{"formula": "V4Pd5", "case": "slab model of the (001) surface, about 7 Å thick, with nickel in place of the outermost palladium", "xc": "DFT (PBEsol)", "net spin moment [μ_B/atom]": 0.23}